First-principles data

1. Y6Ga2Se9S3 (P1): r2SCAN energy of mixing ΔE_mix (reference states: Y3GaS6 and Y3GaSe6, both in space group Cmc21) 2.968 meV per atom